Computed values

| Crystal | Symmetry | System | Functional | Remark | Result |
|---|---|---|---|---|---|
| sapphire (Al2O3) | - | La_Al defect, neutral, La relaxed off the site, averaged over directions | HSE06 (partly with r²SCAN force constants) + T-matrix and Boltzmann transport | the same calculation in r2SCAN missed its lab check; may not be converged in the phonon mesh | lattice thermal conductivity at 300 K (1e17 defects/cm³) 37.3 W/(m K); lattice thermal conductivity at 300 K (1e18 defects/cm³) 37.0 W/(m K); lattice thermal conductivity at 300 K (1e19 defects/cm³) 34.7 W/(m K); lattice thermal conductivity at 300 K (1e20 defects/cm³) 25.1 W/(m K); lattice thermal conductivity at 300 K (1e21 defects/cm³) 11.1 W/(m K) |
| zincblende BP | F-43m | Cl_P defect, charge +2, no free-carrier scattering, 1e20 defects/cm³ | r²SCAN + T-matrix and Boltzmann transport | this method missed its lab check on dopants that give free carriers | lattice thermal conductivity at 300 K (with only the defect's mass change) 457 W/(m K); lattice thermal conductivity at 300 K (with only the defect's force-constant change) 175 W/(m K) |
| zinc-blende AlP | F-43m | vacancy on P's site, charge +3, no free-carrier scattering, 1e20 defects/cm³ | PBEsol (partly with r²SCAN force constants) + T-matrix and Boltzmann transport | the same calculation in r2SCAN missed its lab check on dopants that give free carriers; the defect's scattering is probably a little low; a lower structure may have been missed; this charge state may not be the stable one | lattice thermal conductivity at 300 K (free paths limited by boundaries to 20 nm) 7.70 W/(m K); lattice thermal conductivity at 300 K (free paths limited by boundaries to 100 nm) 13.2 W/(m K); lattice thermal conductivity at 300 K (free paths limited by boundaries to 1000 nm) 20.4 W/(m K) |
| BN | F-43m | vacancy on B's site, charge -3, no free-carrier scattering | PBEsol (partly with r²SCAN force constants) + T-matrix and Boltzmann transport | the same calculation in r2SCAN missed its lab check on dopants that give free carriers; the defect's scattering is probably a little low; a lower structure may have been missed; this charge state may not be the stable one | lattice thermal conductivity at 300 K (1e17 defects/cm³) 868 W/(m K); lattice thermal conductivity at 300 K (1e18 defects/cm³) 857 W/(m K); lattice thermal conductivity at 300 K (1e19 defects/cm³) 770 W/(m K); lattice thermal conductivity at 300 K (1e20 defects/cm³) 461 W/(m K); lattice thermal conductivity at 300 K (1e21 defects/cm³) 182 W/(m K) |
| 3C-GaP | - | F_P defect, neutral, F relaxed off the site, like an interstitial beside a vacancy, 1e20 defects/cm³ | HSE06 (partly with r²SCAN force constants) + T-matrix and Boltzmann transport | the same calculation in r2SCAN missed its lab check | lattice thermal conductivity at 300 K (with only the defect's mass change) 110 W/(m K); lattice thermal conductivity at 300 K (with only the defect's force-constant change) 32.8 W/(m K) |
| zincblende AlAs | F-43m | W_Al defect, charge +1, 2 unpaired electrons, no free-carrier scattering, 1e20 defects/cm³ | PBEsol (partly with r²SCAN force constants) + T-matrix and Boltzmann transport | the same calculation in r2SCAN missed its lab check on dopants that give free carriers; leaves out scattering by the defect's spin or reorientation | lattice thermal conductivity at 300 K (with only the defect's mass change) 27.4 W/(m K) |
| zinc-blende InAs | F-43m | Ti on In's site, charge +1, no free-carrier scattering | PBEsol (partly with r²SCAN force constants) + T-matrix and Boltzmann transport | the same calculation in r2SCAN missed its lab check on dopants that give free carriers; the defect's scattering is probably a little low; the host's gap nearly or wholly closes in this functional | lattice thermal conductivity at 300 K (1e17 defects/cm³) 20.8 W/(m K); lattice thermal conductivity at 300 K (1e18 defects/cm³) 20.6 W/(m K); lattice thermal conductivity at 300 K (1e19 defects/cm³) 19.0 W/(m K); lattice thermal conductivity at 300 K (1e20 defects/cm³) 12.6 W/(m K); lattice thermal conductivity at 300 K (1e21 defects/cm³) 5.68 W/(m K) |
| cubic GaSb | - | C_Sb defect, charge -1, no free-carrier scattering, 1e20 defects/cm³ | HSE06 (partly with r²SCAN force constants) + T-matrix and Boltzmann transport | the same calculation in r2SCAN missed its lab check on dopants that give free carriers; the defect's scattering is probably a little low | lattice thermal conductivity at 300 K (with only the defect's force-constant change) 28.5 W/(m K) |
| diamond (C) | - | F_i defect, charge +1, no free-carrier scattering, 1e20 defects/cm³ | PBEsol (partly with r²SCAN force constants) + T-matrix and Boltzmann transport | the same calculation in r2SCAN missed its lab check on dopants that give free carriers; from a small supercell, whose images affect the defect strongly; rough, as an atom is too loosely held to be harmonic | lattice thermal conductivity at 300 K (free paths limited by boundaries to 20 nm) 67.7 W/(m K); lattice thermal conductivity at 300 K (free paths limited by boundaries to 100 nm) 202 W/(m K); lattice thermal conductivity at 300 K (free paths limited by boundaries to 1000 nm) 469 W/(m K) |
| 4H-SiC | P63mc | Er on C's site, 4H polytype, quasi-cubic (k) C site, charge +2, 1 unpaired electron, Er relaxed off the site, no free-carrier scattering, averaged over directions | PBEsol (partly with r²SCAN force constants) + T-matrix and Boltzmann transport | the same calculation in r2SCAN missed its lab check on dopants that give free carriers; the defect's scattering is probably a little low; leaves out scattering by the defect's spin or reorientation; from a small supercell, whose images affect the defect strongly | lattice thermal conductivity at 300 K (1e17 defects/cm³) 416 W/(m K); lattice thermal conductivity at 300 K (1e18 defects/cm³) 368 W/(m K); lattice thermal conductivity at 300 K (1e19 defects/cm³) 227 W/(m K); lattice thermal conductivity at 300 K (1e20 defects/cm³) 78.1 W/(m K) |
| beta-Si3N4 | - | Sn_Si defect, charge -2, Sn relaxed off the site, like an interstitial beside a vacancy, no free-carrier scattering, averaged over directions | PBEsol (partly with r²SCAN force constants) + T-matrix and Boltzmann transport | the same calculation in r2SCAN missed its lab check on dopants that give free carriers; the defect's scattering is probably a little low; rough, as it's largely extrapolated to long waves; this method makes the pure crystal's conductivity far too high | lattice thermal conductivity at 300 K (1e21 defects/cm³) 17.2 W/(m K) |
| zincblende BAs | - | Si_B defect, charge +1, no free-carrier scattering, 1e20 defects/cm³ | PBEsol (partly with r²SCAN force constants) + T-matrix and Boltzmann transport | the same calculation in r2SCAN missed its lab check on dopants that give free carriers | lattice thermal conductivity at 300 K (free paths limited by boundaries to 20 nm) 20.6 W/(m K); lattice thermal conductivity at 300 K (free paths limited by boundaries to 100 nm) 65.8 W/(m K); lattice thermal conductivity at 300 K (free paths limited by boundaries to 1000 nm) 171 W/(m K) |
| cubic GaAs | - | O_As defect, neutral, 1 unpaired electron, O relaxed off the site | r²SCAN + T-matrix and Boltzmann transport | this method missed its lab check; leaves out scattering by the defect's spin or reorientation | lattice thermal conductivity at 300 K (1e17 defects/cm³) 42.5 W/(m K); lattice thermal conductivity at 300 K (1e18 defects/cm³) 41.7 W/(m K); lattice thermal conductivity at 300 K (1e19 defects/cm³) 36.1 W/(m K); lattice thermal conductivity at 300 K (1e20 defects/cm³) 20.6 W/(m K); lattice thermal conductivity at 300 K (1e21 defects/cm³) 7.78 W/(m K) |
| 2H-AlN | - | B_N defect, charge +4, B relaxed off the site, like an interstitial beside a vacancy, no free-carrier scattering, 1e20 defects/cm³, averaged over directions | HSE06 (partly with r²SCAN force constants) + T-matrix and Boltzmann transport | the same calculation in r2SCAN missed its lab check on dopants that give free carriers | lattice thermal conductivity at 300 K (with only the defect's mass change) 338 W/(m K) |
| AlSb | F-43m | Zn_Al defect, charge -1, no free-carrier scattering, 1e20 defects/cm³ | HSE06 (partly with r²SCAN force constants) + T-matrix and Boltzmann transport | the same calculation in r2SCAN missed its lab check on dopants that give free carriers | lattice thermal conductivity at 300 K (with only the defect's mass change) 54.3 W/(m K) |
| GaInZnO4 | R3m | Mg_In defect, ordered model, charge -1, no free-carrier scattering, 1e20 defects/cm³, averaged over directions | r²SCAN + T-matrix and Boltzmann transport | this method missed its lab check on dopants that give free carriers; the defect's scattering is probably a little low; the real, disordered material conducts heat much less well | lattice thermal conductivity at 300 K (with only the defect's force-constant change) 23.4 W/(m K) |
| baddeleyite-type HfO2 | - | Be_Hf defect, charge -2, Be relaxed off the site, like an interstitial beside a vacancy, no free-carrier scattering, 1e20 defects/cm³, averaged over directions | PBEsol (partly with r²SCAN force constants) + T-matrix and Boltzmann transport | the same calculation in r2SCAN missed its lab check on dopants that give free carriers; the defect's scattering is probably a little low; the host's anharmonic force constants fit less well than usual | lattice thermal conductivity at 300 K (with only the defect's force-constant change) 8.91 W/(m K) |
| bixbyite In2O3 | Ia-3 | Ga_In defect, S6-symmetric In site, charge +2, no free-carrier scattering | r²SCAN + T-matrix and Boltzmann transport | this method missed its lab check on dopants that give free carriers; the defect's scattering is probably a little low; rough, as it's largely extrapolated to long waves; rough, as an atom is too loosely held to be harmonic | lattice thermal conductivity at 300 K (1e21 defects/cm³) 4.59 W/(m K) |
| alpha-Ga2O3 | - | In_Ga defect, neutral, averaged over directions | r²SCAN + T-matrix and Boltzmann transport | this method missed its lab check | lattice thermal conductivity at 300 K (1e17 defects/cm³) 16.3 W/(m K); lattice thermal conductivity at 300 K (1e18 defects/cm³) 16.3 W/(m K); lattice thermal conductivity at 300 K (1e19 defects/cm³) 16.2 W/(m K); lattice thermal conductivity at 300 K (1e20 defects/cm³) 15.5 W/(m K); lattice thermal conductivity at 300 K (1e21 defects/cm³) 12.0 W/(m K) |
| diamond-cubic Ge | - | Li_Ge defect, charge -1, 2 unpaired electrons, no free-carrier scattering | HSE06 (partly with r²SCAN force constants) + T-matrix and Boltzmann transport | the same calculation in r2SCAN missed its lab check on dopants that give free carriers; leaves out scattering by the defect's spin or reorientation; rough, as its electronic state depends on the k-points; rough, as an atom is too loosely held to be harmonic | lattice thermal conductivity at 300 K (1e17 defects/cm³) 66.1 W/(m K); lattice thermal conductivity at 300 K (1e18 defects/cm³) 63.2 W/(m K); lattice thermal conductivity at 300 K (1e19 defects/cm³) 49.9 W/(m K); lattice thermal conductivity at 300 K (1e20 defects/cm³) 24.4 W/(m K) |
| rutile SnO2 | - | C_O defect, charge +4, C relaxed off the site, like an interstitial beside a vacancy, no free-carrier scattering, 1e20 defects/cm³, averaged over directions | r²SCAN + T-matrix and Boltzmann transport | this method missed its lab check on dopants that give free carriers | lattice thermal conductivity at 300 K (with only the defect's mass change) 47.0 W/(m K) |
| zincblende Ge0.5Si0.5 | - | Ru_Ge defect, ordered model, neutral, 1e20 defects/cm³ | PBEsol (partly with r²SCAN force constants) + T-matrix and Boltzmann transport | the same calculation in r2SCAN missed its lab check; from a small supercell, whose images affect the defect strongly; the real, disordered material conducts heat much less well | lattice thermal conductivity at 300 K (free paths limited by boundaries to 20 nm) 7.77 W/(m K); lattice thermal conductivity at 300 K (free paths limited by boundaries to 100 nm) 17.1 W/(m K); lattice thermal conductivity at 300 K (free paths limited by boundaries to 1000 nm) 36.0 W/(m K) |
| wurtzite ZnO | P63mc | vacancy on O's site, neutral, averaged over directions | PBEsol (partly with r²SCAN force constants) + T-matrix and Boltzmann transport | the same calculation in r2SCAN missed its lab check; a lower structure may have been missed; this charge state may not be the stable one | lattice thermal conductivity at 300 K (1e17 defects/cm³) 46.4 W/(m K); lattice thermal conductivity at 300 K (1e18 defects/cm³) 46.1 W/(m K); lattice thermal conductivity at 300 K (1e19 defects/cm³) 43.7 W/(m K); lattice thermal conductivity at 300 K (1e20 defects/cm³) 32.4 W/(m K); lattice thermal conductivity at 300 K (1e21 defects/cm³) 14.9 W/(m K) |
| zincblende InP | - | Sn_P defect, charge -1, no free-carrier scattering | HSE06 (partly with r²SCAN force constants) + T-matrix and Boltzmann transport | the same calculation in r2SCAN missed its lab check on dopants that give free carriers; the defect's scattering is probably a little low | lattice thermal conductivity at 300 K (1e17 defects/cm³) 71.1 W/(m K); lattice thermal conductivity at 300 K (1e18 defects/cm³) 66.8 W/(m K); lattice thermal conductivity at 300 K (1e19 defects/cm³) 49.9 W/(m K); lattice thermal conductivity at 300 K (1e20 defects/cm³) 28.4 W/(m K); lattice thermal conductivity at 300 K (1e21 defects/cm³) 13.6 W/(m K) |